DFT results

- In2AgAu7Sb2 (I4/mmm, No. 139): PBEsol near-Fermi-level density of states (DOS, window half-width ≈ 0.4 eV) 0.388 states/eV per atom
- Ni12Co5Fe (Cmmm, No. 65), neutral vacant cobalt site (VCo) (site 2 of 3), 36-atom cell: HSE06 near-Fermi-level density of states (DOS, window half-width ≈ 0.4 eV) 0.323 states/eV per atom, spin polarisation of the electronic states near the Fermi level -39.16 %, total spin magnetic moment of the cell 41.57 μ_B, maximum atom-resolved spin moment 3.315 μ_B
- Rh6Sc2B (Fm-3m, No. 225), neutral interstitial boron (B(i)), 36-atom cell: r²SCAN near-Fermi-level density of states (DOS, window half-width ≈ 0.4 eV) 0.645 states/eV per atom
- AlAu6Y (C2/m, No. 12), neutral gold antisite on the yttrium site (AuY), 32-atom cell: HSE06 near-Fermi-level density of states (DOS, window half-width ≈ 0.4 eV) 0.269 states/eV per atom
- SnGa2Au5La (P4/mmm, No. 123), gallium-site zinc (ZnGa), 1 in 8: r²SCAN near-Fermi-level density of states (DOS, window half-width ≈ 0.4 eV) 0.386 states/eV per atom
- PtFeSc2 (Fm-3m, No. 225), neutral platinum antisite on the iron site (PtFe), 32-atom cell: HSE06 (remark: doubtful: the cells may be in different spin or electronic states, so their differences needn't come from the stated change) near-Fermi-level density of states (DOS, window half-width ≈ 0.4 eV) 0.454 states/eV per atom, total spin magnetic moment of the cell 3.709 μ_B
- GaZnRhIr (F-43m, No. 216), iridium-site palladium (PdIr), 12.5% Pd: SOGGA near-Fermi-level density of states (DOS, window half-width ≈ 0.4 eV) 0.281 states/eV per atom
- ScNi2Cu4 (I4/mmm), Ta substituting for Sc, 1 in 4: r2SCAN+SOC near-Fermi-level density of states (DOS, window half-width ≈ 0.4 eV) 0.671 states/eV per atom
- Cu4ZrMg3 (R-3m, No. 166), neutral zirconium antisite on the magnesium site (ZrMg) (14-fold site), 32-atom cell: rev-vdW-DF2 near-Fermi-level density of states (DOS, window half-width ≈ 0.4 eV) 0.477 states/eV per atom
- Sn3In7 (P6_3mc, No. 186), indium-site mercury (HgIn) (6-fold site), 1 in 28: LDA near-Fermi-level density of states (DOS, window half-width ≈ 0.4 eV) 0.508 states/eV per atom
- Ni4Ti4Ge3Si (Pm, No. 6), nickel-site zinc (ZnNi) (site 1 of 4), 1 in 8: PBEsol near-Fermi-level density of states (DOS, window half-width ≈ 0.4 eV) 0.582 states/eV per atom
- V2NbC2 (R-3m, No. 166), neutral vacant carbon site (Va(C)), 35-atom cell: BEEF-vdW near-Fermi-level density of states (DOS, window half-width ≈ 0.4 eV) 0.544 states/eV per atom
- Pt2WMg (P4/mmm, No. 123): HSE06 near-Fermi-level density of states (DOS, window half-width ≈ 0.4 eV) 0.394 states/eV per atom
- GaTa3C (Cmcm, No. 63): HISS near-Fermi-level density of states (DOS, window half-width ≈ 0.4 eV) 0.276 states/eV per atom
- Pd9Au2Ag (P4/mmm): HSE06 near-Fermi-level density of states (DOS, window half-width ≈ 0.4 eV) 0.761 states/eV per atom
- HfSeTe (Cm): TM near-Fermi-level density of states (DOS, window half-width ≈ 0.4 eV) 0.191 states/eV per atom
- La2Pd3AuSb4 (C222), Pb substituting for Sb (site 2 of 3), 1 in 12: SG4 near-Fermi-level density of states (DOS, window half-width ≈ 0.4 eV) 0.377 states/eV per atom
- CdSe (Fm-3m), Ge substituting for Se, 1 in 16: PBEsol (remark: doubtful: the average over energy may be far from the value at the Fermi level itself, and can even change the other way) near-Fermi-level density of states (DOS, window half-width ≈ 0.4 eV) 0.299 states/eV per atom
- Ca4Al3Si (Pmm2): PBEsol near-Fermi-level density of states (DOS, window half-width ≈ 0.4 eV) 0.591 states/eV per atom
- β′-Mg9Si5, magnesium-site tin (SnMg) (4-fold site), 1 in 18: HSE06 near-Fermi-level density of states (DOS, window half-width ≈ 0.4 eV) 0.147 states/eV per atom
- AgY5 (P4/mmm, No. 123): r²SCAN near-Fermi-level density of states (DOS, window half-width ≈ 0.4 eV) 1.453 states/eV per atom, GH 20.16 GPa, Young's modulus (Voigt–Reuss–Hill average) 52.30 GPa, single-crystal elastic constant C11 73.32 GPa, single-crystal elastic constant C12 24.87 GPa, single-crystal elastic constant C13 32.89 GPa
- WGe2 (I4/mmm, No. 139): HISS near-Fermi-level density of states (DOS, window half-width ≈ 0.4 eV) 0.123 states/eV per atom
- Ni3InSnSe2 (R-3m), neutral Sn-on-Ni antisite, 28-atom cell: r2SCAN-L near-Fermi-level density of states (DOS, window half-width ≈ 0.4 eV) 0.498 states/eV per atom
- VNb2Ti3N6 (Pmm2, No. 25), niobium-site tungsten (W(Nb)) (site 1 of 2), 1 in 8: r²SCAN near-Fermi-level density of states (DOS, window half-width ≈ 0.4 eV) 0.432 states/eV per atom, spin polarisation of the electronic states near the Fermi level 7.66 %, total spin magnetic moment of the cell 5.87 μ_B
- Rh3Ir3Mo2 (P-6m2, No. 187): AM05 near-Fermi-level density of states (DOS, window half-width ≈ 0.4 eV) 0.739 states/eV per atom
- Ti2Nb2Mo5 (Immm): r²SCAN near-Fermi-level density of states (DOS, window half-width ≈ 0.4 eV) 0.921 states/eV per atom, mixing energy relative to Nb4Mo5 and Ti4Mo5 in the I4/mmm structure 5.959 meV per atom
- Pt2MnTa (P4/mmm, No. 123), tantalum-site niobium (NbTa), 1 in 8: TM (remark: doubtful: the average over energy may be far from the value at the Fermi level itself, and can even change the other way) near-Fermi-level density of states (DOS, window half-width ≈ 0.4 eV) 0.435 states/eV per atom, spin polarisation of the electronic states near the Fermi level -52.08 %
- TaTi2Si6 (C222, No. 21), neutral vacant silicon site (VSi) (10-fold site), 36-atom cell: r²SCAN near-Fermi-level density of states (DOS, window half-width ≈ 0.4 eV) 0.369 states/eV per atom
- MgFe6P4 (P-6m2), As substituting for P (6-fold site), 1 in 12: TM near-Fermi-level density of states (DOS, window half-width ≈ 0.4 eV) 0.951 states/eV per atom
- Al5W (P6_322, No. 182), tungsten-site antimony (SbW), 1 in 8: HSE06 near-Fermi-level density of states (DOS, window half-width ≈ 0.4 eV) 0.259 states/eV per atom
- AgTeF6 (Fm-3m), neutral Ag vacancy, 32-atom cell: HISS near-Fermi-level density of states (DOS, window half-width ≈ 0.4 eV) 0.199 states/eV per atom
- AlZr5C2 (P-6m2, No. 187): BEEF-vdW near-Fermi-level density of states (DOS, window half-width ≈ 0.4 eV) 0.589 states/eV per atom